Calculated properties

According to r2SCAN, Pd13Tl3 intermetallic (space group #25) has a net spin moment of 0.00 Bohr magnetons per atom.

According to r2SCAN+rVV10, NaY2TiO5Cl (space group #129) has an area-weighted mean surface energy from the Wulff construction of 0.54 J/m^2, a surface area fraction of the dominant form on the equilibrium crystal shape of 63 %, an equilibrium morphology flatness of 4.08, an elongation ratio of the Wulff shape of 1 and an E_form (5 nm NP) of -3.273 eV per atom.

According to r2SCAN, KZnScSeS2 (space group #36) has a shear modulus μ of 22 GPa and a Young's modulus of elasticity of 55 GPa.

At the r2SCAN level, the barium tin sulfide Ba3SnS5 (space group #62) shows a formation energy from the elements of -1.82 eV per atom.

According to r2SCANh, Ru2TiSi (space group Fm-3m) has a calculated smallest direct gap of 1.20 eV, a volumetric mass density of 8.81 g/cm^3 and an energy relative to competing phases of -156 meV atom⁻¹.

According to r2SCAN+rVV10, the radium zirconium sulfide RaZrS3 (space group #62) has an effective static dielectric constant seen by a point charge of 77.2.

At the r2SCAN+rVV10 level, LiIn2Al2Sb3Te2 (space group #119) shows a formation energy from the elements of -0.43 eV per atom.

At the r2SCAN+U level, tetragonal MoO2 shows a calculated VBM–CBM gap of 0.00 eV.

At the r2SCAN level, W4Al intermetallic (space group #87) shows a formation energy from the elements of -0.01 eV per atom.

At the band alignment in G0W0 (on r2SCAN's bands) level, a (001)-oriented surface of tungsten molybdenum oxide WMoO6 (space group #4) shows a G₀W₀ ionisation potential (IP) of 9.14 eV and a G0W0 electron affinity of 5.86 eV.

According to r2SCAN, Ba16PbPt7O24 (space group Amm2) has a volumetric mass density of 8.01 g/cm^3, an energy relative to competing phases of 13 meV atom⁻¹ and a cohesive energy of 5.17 eV per atom.

According to r2SCAN, the lanthanum carbide La4C9 (space group #161) has a formation energy from the elements of -0.29 eV per atom.

According to r2SCAN, Ba2Ca3O(O2)4 (space group #5) has a cell volume per atom of 14.5 Å^3/atom.

At the HSE06 level, SnGe3(SeO3)8 (space group #14) shows a calculated band gap with SOC of 5.10 eV.

At the a fit to the RPA's screening (on r2SCAN's bands) level, Li2Ca6Mg3ZrS12 (space group #8) shows a range-separation parameter of the model dielectric function of 1.28 Å⁻¹.

At the r2SCAN level, ScCuSb (space group P-6m2) shows a formation energy from the elements of -0.62 eV per atom.